First-principles data

Ca2AgAl4Si3 (space group P-4m2) by r2SCAN => mean Bader basin volume (Ca) 14.6 Å³, mean Bader basin volume (Ag) 27.4 Å³, mean Bader basin volume (Al) 10.5 Å³, mean Bader basin volume (Si) 32.8 Å³
MgCo2SbO6 (space group R3) by r²SCAN+U => mean Bader basin volume (Mg) 4.7 Å³, mean Bader basin volume (Co) 8.4 Å³, mean Bader basin volume (Sb) 9.0 Å³, mean Bader basin volume (O) 12.1 Å³
CsPu2Cl11 (space group Ibam) by r²SCAN+U => mean Bader basin volume (Cs) 40.7 Å³, mean Bader basin volume (Pu) 16.8 Å³, mean Bader basin volume (Cl) 33.7 Å³
Tl2SnAs2Se6 (space group P-3) by r²SCAN+rVV10 => mean Bader basin volume (Tl) 30.2 Å³, mean Bader basin volume (Sn) 17.3 Å³, mean Bader basin volume (As) 21.9 Å³, mean Bader basin volume (Se) 31.6 Å³
SrCr(PO4)2 (space group P-1) by r²SCAN+U => mean Bader basin volume (Sr) 17.3 Å³, mean Bader basin volume (Cr) 7.2 Å³, mean Bader basin volume (P) 2.8 Å³, mean Bader basin volume (O) 15.2 Å³
YTe2 (space group Immm) by r²SCAN+rVV10 => mean Bader basin volume (Y) 16.2 Å³, mean Bader basin volume (Te) 37.5 Å³
Na3AcPu2S6 (space group C2/m) by r2SCAN => mean Bader basin volume (Na) 9.8 Å³, mean Bader basin volume (Ac) 24.4 Å³, mean Bader basin volume (Pu) 20.8 Å³, mean Bader basin volume (S) 34.3 Å³
Tl3CmCl6 (space group P21/c) by r²SCAN+rVV10 => mean Bader basin volume (Tl) 31.3 Å³, mean Bader basin volume (Cm) 19.0 Å³, mean Bader basin volume (Cl) 32.8 Å³
Ca3Au4In (space group R-3m) by r2SCAN => mean Bader basin volume (Ca) 13.1 Å³, mean Bader basin volume (Au) 29.7 Å³, mean Bader basin volume (In) 21.9 Å³
Pb2MoO5 (space group C2/m) by r2SCAN => mean Bader basin volume (Pb) 23.3 Å³, mean Bader basin volume (Mo) 11.3 Å³, mean Bader basin volume (O) 16.4 Å³
BiIn2Se4I (space group Pnma) by r²SCAN+rVV10 => mean Bader basin volume (Bi) 25.1 Å³, mean Bader basin volume (In) 18.7 Å³, mean Bader basin volume (Se) 32.3 Å³, mean Bader basin volume (I) 44.8 Å³
BaRhPF (space group P4/nmm) by r2SCAN => mean Bader basin volume (Ba) 24.3 Å³, mean Bader basin volume (Rh) 17.7 Å³, mean Bader basin volume (P) 21.8 Å³, mean Bader basin volume (F) 14.6 Å³
Pd3Bi2Sb2 (space group C2/m) by r2SCAN => mean Bader basin volume (Pd) 19.8 Å³, mean Bader basin volume (Bi) 25.8 Å³, mean Bader basin volume (Sb) 26.1 Å³
Ce4N2Se3 (space group C2/c) by r2SCAN => mean Bader basin volume (Ce) 21.0 Å³, mean Bader basin volume (N) 16.4 Å³, mean Bader basin volume (Se) 34.0 Å³
La6InBi2Te3 (space group C2/m) by r²SCAN+rVV10 => mean Bader basin volume (La) 25.3 Å³, mean Bader basin volume (In) 44.5 Å³, mean Bader basin volume (Bi) 45.9 Å³, mean Bader basin volume (Te) 44.2 Å³
Mn2Pd8Si (space group Immm) by r2SCAN => mean Bader basin volume (Mn) 11.0 Å³, mean Bader basin volume (Pd) 16.8 Å³, mean Bader basin volume (Si) 9.2 Å³